First-principles data

crystal; space group; case; functional; remark; result
Mo2RuIr5Al4; I4/mmm; +1.6% uniaxial deformation along [100], cell otherwise fixed; r2SCAN; -; "mean density of states in a window of roughly ±0.4 eV centred on EF 0.289 states/eV per atom; total energy per atom referenced to zero strain 5.129 meV/atom; uniaxial stress σ (positive in tension) 7.244 GPa"
Ba3Ti2S6; I4/mmm; -; PBEsol+SOC; -; "mean density of states in a window of roughly ±0.4 eV centred on EF 0.619 states/eV per atom; maximum spin magnetic moment on a single atom 0.116 μ_B; maximum on-site orbital magnetic moment (absolute value) 0.005 μ_B"
SrCaPtAg; C2; -; optPBE-vdW; -; mean density of states in a window of roughly ±0.4 eV centred on EF 0.429 states/eV per atom
Hf4TaW3Si4; I-42m; (001) plane strained biaxially by -1.5%; r2SCAN; doubtful; mean density of states in a window of roughly ±0.4 eV centred on EF 0.425 states/eV per atom
A15 V3Pd; -; -; HSEsol; -; mean density of states in a window of roughly ±0.4 eV centred on EF 0.839 states/eV per atom
Ta2Ru3VN6; P-6m2; -; PBEsol; -; mean density of states in a window of roughly ±0.4 eV centred on EF 0.785 states/eV per atom
HfTiSnPtSe8; P2/m; -; optB86b-vdW; -; mean density of states in a window of roughly ±0.4 eV centred on EF 0.304 states/eV per atom
TiTe2; Cm; -; r²SCAN+D3(BJ); -; mean density of states in a window of roughly ±0.4 eV centred on EF 0.600 states/eV per atom
AlGa3P2N2; I4/mmm; -; r2SCAN; -; "mean density of states in a window of roughly ±0.4 eV centred on EF 0.305 states/eV per atom; maximum phonon frequency at Γ (simulation cell) 438.9 cm⁻¹"
Ag2ZnIn; Fmmm; -; r2SCAN; -; mean density of states in a window of roughly ±0.4 eV centred on EF 0.275 states/eV per atom
BaSrFe2Rh2P4; C222; -; HSE06; -; "mean density of states in a window of roughly ±0.4 eV centred on EF 0.257 states/eV per atom; VRH shear modulus G 60.84 GPa; polycrystalline Young's modulus (Hill) 151.6 GPa; maximum phonon frequency at Γ (simulation cell) 448.1 cm⁻¹; alloy formation enthalpy from the I-4m2 parent compounds BaFeRhP2 and SrFeRhP2 6.742 meV/atom; ν_VRH 0.246"
Ti6CN5; R32; -; PBEsol; -; "mean density of states in a window of roughly ±0.4 eV centred on EF 0.714 states/eV per atom; DOS spin polarization near EF 15.62 %; VRH shear modulus G 144.8 GPa; polycrystalline Young's modulus (Hill) 367.8 GPa; elastic constant C11 502.0 GPa; elastic constant C12 158.4 GPa"